Computed values

According to DFT (PBE), Ga2SiO5 in Pnnm (+0.5% (010) biaxial strain) has a first-shell O bond distance (max.) of 1.913 angstrom and an ε⊥ (normal to the (010) plane) of -0.411 %. According to SevenNet-l3i5 (machine-learned potential), NbSc2SrO6 in R32 has a volume per atom of 13.2 A^3/atom. At the HSE06@PBE level, Zn2STe in P3m1 shows a calculated E_gap of 1.11 eV. Experimentally, ZnS0.5Te0.5 (alloy) has a band gap of 2.36 eV. At the LAK level, YMg4RbAs4 in P2/m shows an average electron effective mass of 0.37 m0.